Computed values

Formula; Space group; System; Functional; Remark; Specific surface energy [J/m²]
Nd5Pd2Bi(001) surface; #140; -; r²SCAN; -; 0.73
Sc5Ni4Si6(123) surface; #71; nonmagnetic calculation; PBEsol; -; 1.85
PrZr6Sb7O24; P1; (001) surface; r²SCAN; -; 0.78
Pd5B2(11-1) surface; #15; -; RPBE; -; 1.21
Dy5Zn3(213) surface; #140; -; r²SCAN; -; 1.17
AuSi; Cmcm; (001) surface; r²SCAN; -; 0.92
NbMn2(10-12) surface; #194; -; r²SCAN; -; 2.47
TiTaN2(110) surface; #123; -; r²SCAN; -; 1.34
MoCoB2(001) surface; #62; nonmagnetic calculation; r²SCAN; -; 2.68
BaNi2(AsO4)2(0001) surface; #148; -; r2SCAN+U; -; 0.60
B4C(201) surface; #8; -; r2SCAN+rVV10; may be polar; 3.86
Ti3InO(001) surface; #63; -; r²SCAN; -; 1.68